Computed values

1. threefold-coordinated Si atom with one dangling bond and three O neighbours, near the interface between SiO2 and Si0.5Ge0.5(001) strained to the Si lattice, 3.6 Å into the amorphous SiO2 from interface 2, total charge 0, reaction: Si• + H2S → Si-SH + H: RPBE (remark: one path at one site in one model; an end point may not be fully relaxed; not checked against measurements) reaction energy 0.31 eV